- hexagonal BN (No. 187), 2D sheet, 2 ML: rev-vdW-DF2 mean nearest-neighbor separation 1.451 Å, thickness d from the bottommost to the topmost atom 3.286 Å, average layer spacing d_avg 3.285 Å
- trigonal InAlN2 (11-20) (No. 156), thickness t = 6.6 Å: PBEsol mean nearest-neighbor separation 1.903 Å, film thickness (nucleus to nucleus) 5.317 Å, minimum interatomic distance 1.810 Å
- rocksalt TiN (110), thickness t = 9.0 Å: PBE mean nearest-neighbor separation 2.050 Å, film thickness (nucleus to nucleus) 7.449 Å, minimum interatomic distance 1.994 Å
- Sc2Al (P63/mmc), (11-20) surface, 4.9 Å film: PBE mean nearest-neighbor separation 2.920 Å, film thickness (nucleus to nucleus) 3.066 Å, minimum interatomic distance 2.898 Å